- amorphous Al2O3 capacitor with TiN(001) electrodes, Al atom (bonded to 1 N at 1.81 Å and 3 O at 1.81 to 1.84 Å; bonded to the added N; 3.6 Å into the amorphous Al2O3 from the electrode's outer plane) at N on O's site (2.1 Å into the amorphous Al2O3 from the electrode's outer plane) in a stack: DFT-r2SCAN (remark: one small model of the interface; the stack has a lower, rebuilt form) ground-state Bader charge of Al 2.56 e, on-site electron population difference, core-hole state minus ground state, in bands within ~1 eV of E_F 0.02
- wurtzite aluminium nitride [P63mc], pair made of N-site S and N-site S, in the q = 0 charge state: DFT-r2SCAN Bader charge of one Al atom 1.8 Å from the defect center 1.21 e, Bader charge of one Al atom 2.6 Å from the defect center 2.38 e, ⟨q_Bader⟩ over 2 Al atoms at 2.7 Å from the defect centre 2.38 e, Bader charge of one Al atom 2.8 Å from the defect center 2.39 e, Bader charge of one N atom 2.8 Å from the defect center -2.39 e, Bader charge of one N atom 2.9 Å from the defect center -2.40 e